{"compound": "GaAlNP", "space_group": "P1, triclinic", "method": "DFT-LDA", "remark": "doubtful: it includes the strain energy of another functional's geometry", "mixing enthalpy with respect to R3m Al₂NP and R3m Ga₂NP [meV/atom]": -22.43}